DFT results

According to transition-state theory on r2SCAN+rVV10, the reaction Hf-O + NH3 → Hf-NH2 + H-O of one molecule with one Hf-O bond in amorphous-phase Hf₂Si₂O₅N₂ (at one 2.33 Å bond picked as typical, with the attacked Hf bonded to 5 O and 2 N, and the leaving O to 1 Si and 2 Hf at angles of 87° and 108° to the bond) (remark: not checked against measurements; a learned potential made the glass; other bonds change too; may be several orders of magnitude too high; the search is unsure in glasses with a metal; includes the molecule's move from another atom, where it may react more easily; the attacked bond doesn't fully break; no tunnelling or back reaction) has a log10(k/s⁻¹) at 25 °C, with the molecule already next to the bond of -9.0.

At the HSE06 ΔSCF on r2SCAN+rVV10 geometries level, an F atom (in C2F2; bonded to C; F-C 1.35 Å) of reacted hexafluorobutadiene (split into C2F3 (on N and Si), C2F2 (on N and Si) and F (on Si)) on bare (0001) β-Si₃N₄ (coverage 0.67 per nm²) (remark: its lab check passed, but had no case like this; the surface is metastable, as it has a lower form; other products may be lower) shows a F 1s binding energy (referenced to the vacuum level of the adsorbate-free surface, calibrated to one measured line) of 692.00 eV.

At the HSE level, a Hf–Sr defect pair (Hf_La–Sr_La) in hexagonal La₂O₃ (charge +1, spin 1/2, about C1 symmetry, nucleus: Sr with 6 O at 2.41 to 2.76 Å, part of the defect, 5.46 Å from the atom with the most spin) (remark: a lower, rearranged state exists; the isotropic part lacks core polarization) shows a smallest-magnitude principal value of the ⁸⁷Sr hyperfine tensor of 0.07 MHz, a strontium-87 hyperfine tensor eigenvalue with the middle absolute value of 0.16 MHz and a largest-magnitude principal value of the ⁸⁷Sr hyperfine tensor of 0.17 MHz.

According to r2SCAN+rVV10, the reaction Si-N + HCl → Si-Cl + H-N of one molecule with one Si-N bond in silicon-rich amorphous SiN:H containing 13 at.% hydrogen (modeled as Si₅₂N₅₆H₁₆) (at one 1.71 Å bond picked as typical, with the attacked Si bonded to 4 N, and the leaving N to 3 Si at angles of 105° and 117° to the bond, with the molecule beside it, before it reacts) (remark: the glass is a bond-switching model) has a r(Si_attacked–N_leaving) of 1.72 Å, a distance of the molecule's chlorine atom from the attacked silicon atom of 3.93 Å, a distance between the Cl of the molecule and the transferred H of 1.32 Å and a r(leaving N···transferred H) of 3.47 Å.

According to B3LYP-D4/C-PCM, the third transition state in the aqueous cleavage of the Si-Si bond of Si(OH)3-Si(SiH3)2GeH3 (a cluster model of SiGe) by HF (3 further explicit waters, etchant at 1 mol/L, associative path; at this point: H transfer) has a length of the Si–Si bond to the leaving group of 4.528 Å and an imaginary frequency (absolute value) of 895 cm-1.

According to rev-vdW-DF2, the band of the C-H stretch of CH2 bonded to C and N (the higher in wavenumber of 2 such; one mode per cell) at the reacting site before the step O-Hf(NEtMe)(OH)2* + H2O → O-Hf(OH)3* + HNEtMe (earlier: Hf(NEtMe)4 binds at O-H and loses NEtMe as HNEtMe, then H2O replaces the grafted group's NEtMe with OH, releasing HNEtMe (twice)) on α-cristobalite SiO2(101) with 4.9 single silanols per nm² (1.6 nm² cell) has a ⟨d⟩ of the stretching bonds of 1.103 Å.

According to r²SCAN, Cr substituting for In in zinc-blende InP (in its lowest form at each charge) has a lowest eigenvalue of the elastic dipole tensor in charge state 0 (positive for lattice expansion) of -7.3 eV, an intermediate principal elastic dipole component, charge 0 (sign convention: positive = expansive) of -6.8 eV and an elastic dipole tensor, max. principal value (q = 0, > 0 for expansion) of -1.7 eV.

At the ωB97M-V/SMD//B3LYP-D4 level, the second transition state in the aqueous cleavage of the Si-O bond of Si(OSiH3)3-OSiH3 (a cluster model of SiO2) by HF with HCl (3 further explicit waters, etchant at 1 mol/L, its parts already together, associative path; at this point: H transfer) shows a Wiberg bond order between the central Si and the leaving O of 0.46, an intrinsic atomic orbital (IAO) charge on the Si center of 1.90 e and a partial charge on the leaving oxygen from intrinsic atomic orbital analysis of -0.91 e.

According to r2SCAN+rVV10 on rescaled r2SCAN geometries, C trapped at a vacancy of Zr in ZrB2 (P6/mmm) (C next to 3 B, host B displaced off the lattice sites, including the vacancy's formation, C taken from diamond, removed Zr referred to the pure element) (remark: not checked against measurements) has an energy of solution ΔE_sol (ZPE not included) of 8.74 eV.

According to rev-vdW-DF2, the reaction Me-amd* → CH3NC(CH3)NCH2* + H* on Ni/Si-terminated NiSi(010) (axes b < a < c) (Me-amd: N,N'-dimethylacetamidinate) (remark: this method missed its lab check; the barrier may be too low, as DFT didn't follow the whole path) has an intrinsic activation energy of the surface step, from the adsorbed reactant of 1.18 eV.

At the ωB97M-V/SMD//B3LYP-D4 level, the first intermediate in the aqueous oxidation of the Ga-P bond of Ga(OH)₂(H₂O)-PH₂ (a cluster model of GaP) by H₂O₂ (1 further explicit water, etchant at 1 mol/L, multistep oxidation; at this point: with the bond whole and a new group other than water on the metal) shows a Wiberg bond order between the central Ga and the leaving P of 0.96, an intrinsic atomic orbital (IAO) charge on the Ga center of 1.11 e and a partial charge on the leaving phosphorus from intrinsic atomic orbital analysis of -0.20 e.

According to r2SCAN on r2SCAN+rVV10 geometries, a surface N atom (bonded to 3 Al, and to C of the adsorbate; level with the adsorbate-free surface's top heavy atom) beside intact adsorbed Ru(EtCp)2 on clean AlN(101̄0) slab (coverage 0.59 per nm²) (remark: partly dissociated, with a bond stretched by over 18%) has a N Bader charge (ground state) of -1.93 e and a Q_Bader of N (final state, incl. core-hole charge) of -1.55 e.